When the gas-phase dissociative ionization e⁻ + NbF5(NHMe2) → NbF5 + HNMe2⁺ + 2 e⁻ is calculated with r2SCAN-D4//ωB97X-D3(BJ) (remark: not checked against measurements), the 0 K thermochemical threshold energy is 9.28 eV.

We ran B2GP-PLYP-D3(BJ)//ωB97X-D3(BJ) on Mo(CO)(PH3) + e⁻ → Mo(PH3)⁻ (loosely bound pieces) + CO, gas phase (remark: not checked against measurements; a ground state's spin is unsure; the neutral has a lower form) and found that its 0 K thermochemical threshold energy is 1.25 eV.

When the ion-pair process e⁻ + TiCl3(NSi2H6)(g) → TiCl3⁻(g) + NSi2H6⁺(g, rearranged) + e⁻ is calculated with CCSD(T)//ωB97X-D3(BJ) (remark: not checked against measurements; some of this molecule's thresholds have a large triples correction), the 0 K thermochemical threshold energy is 7.86 eV.

We ran PBE0-D3(BJ)//ωB97X-D3(BJ) on the gas-phase ion-pair formation e⁻ + AsMe2(NEtMe) → AsMe2⁻ + NEtMe⁺ (rearranged) + e⁻ (remark: not checked against measurements) and found that its 0 K thermochemical threshold energy is 6.98 eV.

When the gas-phase dissociative electron attachment e⁻ + Co(CO)2(NO)(NMe3) → Co(CO)2(NO)⁻ + NMe3 is calculated with B2GP-PLYP-D3(BJ)//ωB97X-D3(BJ) (remark: not checked against measurements), the 0 K thermochemical threshold energy is -0.42 eV.

We ran CCSD(T)//ωB97X-D3(BJ) on the gas-phase dissociative ionization e⁻ + AsMe2(tBu) → AsMe2 + tBu⁺ + 2 e⁻ (remark: not checked against measurements) and found that its 0 K thermochemical threshold energy is 9.33 eV.

When the gas-phase dissociative electron attachment e⁻ + Se(NH2)(OtBu) → Se(NH2)⁻ + OtBu is calculated with r2SCAN-D4//ωB97X-D3(BJ) (remark: not checked against measurements), the 0 K thermochemical threshold energy is 0.84 eV.

We ran CCSD(T)//ωB97X-D3(BJ) on the gas-phase dissociative electron attachment e⁻ + YEt2(NH2) → YEt2 + NH2⁻ (remark: not checked against measurements) and found that its 0 K thermochemical threshold energy is 3.60 eV.